Calculated properties

* PtSe2, 2D sheet, 2L, parallel orientation, Se eclipsing Se: HSE06@PBE E_vac − E_VBM 5.68 eV
* WTaSiGe (Pmm2, No. 25), (2,2) superlattice: PW91 formation energy -0.01 eV/atom
* AuAg (P4/nmm, No. 129), (4,4) superlattice: PBEsol (remark: doubtful: the k-mesh, or the interpolation on it, may be too coarse) N(E) within ~0.4 eV of E_F 0.287 states/eV per atom
* rocksalt ZrN (Fm-3m, No. 225): vdW-DF-cx N(E) within ~0.4 eV of E_F 0.328 states/eV per atom
* MgSnGe2N4 (Cm, No. 8): PBEsol harmonic mean of the directional hole effective masses 0.796 m_0
* PtSSe, 2D sheet: r2SCAN (remark: doubtful) electron affinity χ 4.90 eV
* ZnCd3TeSSe2 (Pm, No. 6), (2,2) superlattice: PBE (remark: doubtful: the cells may differ in a second way, such as a distortion that only some of them made, so their differences needn't come from the stated change) theoretical E_g 0.53 eV
* GaInS2, 2D sheet, bilayer, one layer rotated by 180°, S directly above Ga: PBE+D3(BJ) (remark: doubtful) E_vac − E_VBM 5.70 eV